First-principles data

Ni2CoSe4 (C2/m, monoclinic) by r2SCAN → magnetization M 0.00 μ_B/atom
Tl2CeSbS4 (Imma, orthorhombic) by r²SCAN+rVV10 → magnetization M 0.00 μ_B/atom
Fr2CoS2 (Ibam) by r²SCAN+rVV10 → magnetization M 0.00 μ_B/atom
La2Ga2Si (Cmcm, orthorhombic) by r2SCAN → magnetization M 0.10 μ_B/atom
double perovskite Ca2CoTeO6 by r²SCAN+U → magnetization M 0.00 μ_B/atom
Na3US4 (Cmmm, orthorhombic) by r2SCAN → magnetization M 0.00 μ_B/atom
BiCrBO5 (C2/c, monoclinic) by r²SCAN+U → magnetization M 0.25 μ_B/atom
NiPt3 (Pmm2, orthorhombic) by r2SCAN → magnetization M 0.46 μ_B/atom
K3Y2PuS6 (C2/m) by r²SCAN+rVV10 → magnetization M 0.42 μ_B/atom
La6HfO12 (R-3) by r2SCAN → magnetization M 0.11 μ_B/atom
La2RhIrP2O2 (P-4m2) by r2SCAN → magnetization M 0.00 μ_B/atom
K3CrO4 (Fmm2, orthorhombic) by r²SCAN+U → magnetization M 0.00 μ_B/atom